| Formula | Symmetry | Functional | Allen-Dynes logarithmic average frequency ω_ln calculated with the r2SCAN functional [meV] | λ⟨ω²⟩ (r2SCAN) [meV²] |
|---|---|---|---|---|
| Zr2O | Pnnm | DFT (r2SCAN) | 23.5 | 257 |